rock-salt ScS in #225 / r2SCAN / phonon-limited resistivity at 300 K along the best direction in r2SCAN, with any correction for spin-orbit coupling 31.75 μΩ cm
monoclinic Zr8C3O2 in #12 / r2SCAN / phonon-limited resistivity at 300 K along the best direction in r2SCAN, with any correction for spin-orbit coupling 62.90 μΩ cm
orthorhombic LaEr2Si4 in #71 / r2SCAN / phonon-limited resistivity at 300 K along the best direction in r2SCAN, with any correction for spin-orbit coupling 18.14 μΩ cm
hexagonal SmPdCd in #189 / r2SCAN / phonon-limited resistivity at 300 K along the best direction in r2SCAN, with any correction for spin-orbit coupling 34.92 μΩ cm
hexagonal Ti3GeN2 in #194 / r2SCAN / phonon-limited resistivity at 300 K along the best direction in r2SCAN, with any correction for spin-orbit coupling 40.31 μΩ cm
NiPdGe in P4/nmm / r2SCAN / phonon-limited resistivity at 300 K along the best direction in r2SCAN, with any correction for spin-orbit coupling 11.38 μΩ cm
cubic PdAsS in #198 / r2SCAN / phonon-limited resistivity at 300 K along the best direction in r2SCAN, with any correction for spin-orbit coupling 51.54 μΩ cm
orthorhombic Ti3C2N in #71 / r2SCAN / phonon-limited resistivity at 300 K along the best direction in r2SCAN, with any correction for spin-orbit coupling 12.28 μΩ cm